First-principles data

When cubic MnCs2Br6 (space group No. 225) is calculated with r2SCAN, the calculated maximum gap around the Fermi energy is 0.724 eV and the calculated energy gap between occupied and unoccupied states is 0.661 eV.

We ran revTPSS on a neutral Rb interstitial in monoclinic Rb2CN2 (space group No. 12) (35-site supercell) and found that its calculated maximum gap around the Fermi energy is 2.196 eV and its calculated energy gap between occupied and unoccupied states is 0.584 eV.

When orthorhombic Pb2Al16Ga9P18As9 (space group No. 44) (dopant pair: middle) is calculated with PBEsol, the calculated maximum gap around the Fermi energy is 0.776 eV and the calculated energy gap between occupied and unoccupied states is 0.000 eV.

We ran HSE06 on a neutral Na interstitial in rhombohedral Pb2NaCsBr6 (space group No. 146) (30-site supercell) and found that its calculated maximum gap around the Fermi energy is 3.254 eV and its calculated energy gap between occupied and unoccupied states is 0.000 eV.